C at the Σ13 (510)[001] symmetric tilt grain boundary in bcc W, one solute atom per 0.77 nm² / DFT-PBEsol (remark: only its sign in r2SCAN was checked against measurements; the fracture surfaces are metastable) / change in ideal work of separation per segregant atom, Rice-Wang thermodynamic model, segregant at its most favourable site on either fracture surface (negative if embrittling): -0.47 eV
Al(N(CH3)2)3 adsorbed on Al-terminated RuAl(100) precovered with 5.0 Cl per nm², slab area 1.61 × 10⁻¹⁴ cm² per cell / r2SCAN+rVV10//rev-vdW-DF2 (remark: the same calculation in rev-vdW-DF2 missed its lab check on clean surfaces) / binding energy to the surface (negative if bound): -3.81 eV
the reaction Ru(dmbd)(CO)3* → Ru(CO)3* + dmbd* on Ru(10-15) precovered with 5.9 CO per nm², 1.69 nm² cell, dmbd: 2,3-dimethylbutadiene / harmonic transition-state theory on r2SCAN+rVV10//rev-vdW-DF2 (remark: the same calculation in rev-vdW-DF2 missed its lab check on clean surfaces' barriers; any barrier to entering the layer is left out; no saddle was found on the path; may be too fast, as any rise to the separated fragments isn't counted) / log10(s_r) at 300 °C, with s_r the reactive sticking coefficient without blocking by the layer: 0.0
gaseous SiMe2(NCO), name: (isocyanato)dimethylsilicon / binary-encounter-Bethe (BEB) theory on Hartree-Fock orbitals with an ωB97M-V threshold (remark: this method missed its lab check) / maximum total electron ionization cross section σ_max: 12.7 Å²
the aqueous equilibrium [Cr(C3H4N2)(H2O)5]³⁺ + C3H4N2 ⇌ [Cr(C3H4N2)2(H2O)4]³⁺ + H2O, ligand, in any protonation state: pyrazole / ωB97M-V/SMD//B3LYP-D4 with no outer waters (remark: this method missed its lab check; the method's mean absolute error on like measurements is 9.3 log units) / log10 of the stability constant at 25 °C: 3.7 / standard reaction Gibbs energy at 25 °C: -20.9 kJ mol⁻¹
[Sc(C6H4O2)(OH)(H2O)3](aq), distorted octahedral, singlet, ligand bound by 2 phenolic O; ligand, in any protonation state: catecholate / B3LYP-D4/C-PCM with no outer waters / Sc–O(phenolic) bond length: 2.052 Å / scandium–hydroxide bond length: 1.979 Å / shortest Sc–O(water) distance: 2.246 Å / longest Sc–O(aqua) distance: 2.290 Å
BN (space group F-43m), C on B's site next to a vacancy of B, charge -2, Cs symmetry / PBEsol at r2SCAN's lattice / minimum C-N bond distance at the defect site: 1.391 Å
gaseous PdF(hfac), name: fluoro(hexafluoroacetylacetonato)palladium / r2SCAN-D4//ωB97X-D3(BJ) (remark: not checked against measurements) / vertical electron affinity EA_v: 2.62 eV / adiabatic electron affinity EA_ad: 3.01 eV / vertical electron detachment energy of the anion: 3.75 eV
α-cristobalite SiO2(101) surface with 4.9 single silanol groups per nm², band of the symmetric N-C stretch of CH3 bonded to N (3 modes per cell) at the reacting site before the step O-Mo(NMe2)3* → O-MoH(NMe2)2* + MeN=CH2 (earlier: Mo(NMe2)4 binds at O-H and loses NMe2 as HNMe2), computational cell 1.6 nm² in area / DFT-PBEsol / ⟨d⟩ of the stretching bonds: 1.459 Å
Si-O bond scission in Si(CH3)2(OH)-OSiH3 (low-k SiCOH cluster model) by aqueous F⁻ in the presence of NH4⁺, with 3 extra water molecules treated explicitly, 1 mol L⁻¹ preassembled etchant, via an associative pathway / PBE0-D3(BJ)/SMD//B3LYP-D4 (remark: this method missed its lab check; the change with temperature is unreliable) / log10 of the Eyring rate constant per bond (s⁻¹) at 80 °C and 1 M preassociated etchant: 0.0
PtAl2 (space group Fm-3m), Nb migration by the vacancy mechanism, on Al's site, paired with a vacancy of Al / DFT-r2SCAN / Bader charge on Nb at the saddle point: 1.23 e / m_Nb at the TS: 0 Bohr magnetons / relaxation volume at the saddle point: -1.0 Å³ / minimum Nb-Pt distance at the transition state: 2.53 Å / minimum Nb-Al distance at the transition state: 2.81 Å
InGaZnO4 (space group P2/m), Al on Zn's site next to interstitial O, with its cations ordered, net spin 1 μB at charge 0 and 0 μB at charge -1 / DFT-HSE06 (remark: one charge is never the lowest (negative U)) / mass-weighted atomic displacement between the relaxed 0 and -1 charge states: 4.05 amu^½ Å / maximum atomic displacement between charge states 0 and -1: 0.31 Å
NiF2(110), reaction Ni(PMe3)* + PMe3(g) → Ni(PMe3)2* at a top Ni atom (originally bonded to 5 F), 1.20 nm² cell / r2SCAN+rVV10 (remark: not checked against measurements) / reaction energy of the ligand uptake step: 0.12 eV
AlN(10-10), with one NH2 on each top Al and one H on each top N, reaction N-AlMe(OiPr)* + N2H4 → N-Al(OiPr)(NHNH2)* + CH4 (co-reactant's ligand exchange; following N-H* + AlMe2(OiPr) → N-AlMe(OiPr)* + CH4; the grafted Al is bonded to one N and one NH2 of the surface), 0.93 nm² cell / HSE06-D3(BJ)//r2SCAN+rVV10 (remark: r2SCAN+rVV10 missed its lab check on barriers; a higher saddle may lie on the way; a lower path may exist) / activation energy from the adsorbed state: 1.73 eV / relative energy of the transition state (zero = separated reactants): 1.16 eV / E_a,rev (from adsorbed products): 1.84 eV / overall barrier height, largest energy difference between any state and a later, higher one, counting desorption: 1.73 eV
Si-rich a-SiN:H with 13 at.% H (Si52N56H16 model), reaction Si-H + H2 → Si-H + H2 of one molecule with one Si-H bond, at one 1.5 Å bond picked for a low transition state, with the attacked Si bonded to 1 H, 1 N and 2 Si, and the leaving H to 1 Si / PBE0-D3(BJ) on r2SCAN+rVV10 geometries (remark: the glass is a bond-switching model; the search may have missed a lower form) / calculated HOMO–LUMO gap of the product cell at Γ: 4.09 eV
HfZrO4 (space group Pc), F on O's site next to W on Hf's site, polar orthorhombic phase, Hf and Zr in alternate (001) planes, charge 0, spin 3/2, on the O site with 2 Hf and 1 Zr at a mean 2.11 Å, about C1 symmetry, nucleus: Zr with 7 O at 2.04 to 2.29 Å, 3.42 Å from the atom with the most spin / r2SCAN on HSE06 geometries (remark: not checked against measurements) / quadrupole interaction constant eQV_zz/h for zirconium-91: 17.9 MHz
gaseous LaCl2(NiPr2), name: dichloro(diisopropylamido)lanthanum / binary-encounter-Bethe (BEB) theory on Hartree-Fock orbitals with an ωB97M-V threshold (remark: not checked against measurements) / Maxwellian electron-impact ionization rate coefficient at T_e = 2 eV: 8e-16 m³/s / Maxwellian electron-impact ionization rate coefficient at T_e = 3 eV: 5.9e-15 m³/s / Maxwellian electron-impact ionization rate coefficient at T_e = 5 eV: 3.8e-14 m³/s / Maxwellian electron-impact ionization rate coefficient at T_e = 10 eV: 2e-13 m³/s
amorphous Ga-Zn-O with Ga:Zn = 2:1, Ga atom (bonded to 4 O at 1.80 to 1.93 Å) (the lower in coupling of 2 such), undefected host, quenched structure no. 5 / HSE06 on r2SCAN geometries (remark: such values missed their lab check; a learned potential made the glass) / ⁷¹Ga quadrupolar coupling constant C_Q: -19.7 MHz
amorphous HfO2 slab, bare before O was replaced by 2 Cl at 5.0 per nm², recoil ejection of HfCl4 from the surface, collective outward-normal kick to HfCl4 including bridging ligands, 1 Hf-O, 1 Hf-Cl and 1 Cl-Hf surface bonds, Hf 1.94 Å below the highest atom, 1.19 nm² cell, 0 K / DFT-r2SCAN (remark: a learned potential made the glass) / Hf–O distance (bond to the surface, before recoil): 2.24 Å / Hf–Cl distance (bond to the surface, before recoil): 2.72 Å / Cl–Hf distance (bond to the surface, before recoil): 2.48 Å / pre-kick mean Hf-Cl bond length in the group: 2.39 Å / initial net Bader charge of the group: -0.01 e / pre-recoil Bader charge Q_B of the Hf that receives the kick: 2.38 e
diamond(111) with full H coverage, i.e. one H for each top C atom, reaction C-H* + ZnEt2 → C-ZnEt* + C2H6 (ligand exchange on a hydrogen-ended surface), slab model with a 0.88 nm² lateral cell / rev-vdW-DF2//r2SCAN+rVV10 (remark: not checked against measurements) / activation energy from the adsorbed state: 2.70 eV / relative energy of the transition state (zero = separated reactants): 2.28 eV / E_a,rev (from adsorbed products): 2.65 eV / overall barrier height, largest energy difference between any state and a later, higher one, counting desorption: 2.70 eV
Hf0.5Zr0.5O2 (polar orthorhombic Pca2₁) doped with Ba on 3.12% of the cation sublattice and charge-balanced by vacancies on 1.56% of O sites, (111) thin film, in-plane biaxial strain +1%, one Zr16Hf15BaO63 quasirandom supercell, homogeneous ferroelectric switching along the polar/spacer layer-exchange path / HSE06 on r2SCAN+rVV10 geometries (remark: not checked against measurements; the band's highest image may be no saddle; may be too low, as this method's own top may lie elsewhere; another path to the same state is lower) / ferroelectric switching barrier: 47.0 meV per formula unit
amorphous In-Zn-O with In:Zn = 1:2, O atom (bonded to 1 In and 3 Zn; 3.17 Å from the defect) at interstitial H (charge +1; as a hydroxyl; nearest metals Zn at 2.3 Å, Zn at 2.5 Å, Zn at 2.5 Å, In at 2.6 Å and Zn at 2.7 Å) / DFT-r2SCAN (remark: such values missed their lab check; a learned potential made the glass) / ¹⁷O quadrupole coupling C_Q (eQV_zz/h): -2.38 MHz / EFG asymmetry parameter η: 0.24
gaseous Zn(NMe2), name: (dimethylamido)zinc / B2GP-PLYP-D3(BJ)//ωB97X-D3(BJ) (remark: not checked against measurements; the ion is at best metastable) / adiabatic ionisation energy: 7.25 eV
bare SnO2 rutile (110), etch step *OH + *OH → *O + H2O(g) (H2O forming from OH and a neighbouring OH; once the site has reacted with 2 HF), simulation box with 1.29 nm² in-plane area / r2SCAN+rVV10 (remark: not checked against measurements; sensitive to the slab's thickness; the initial surface may have a lower form) / ΔE for the reaction giving separated products: 3.75 eV / reaction energy to the adsorbed final state, before desorption: 1.52 eV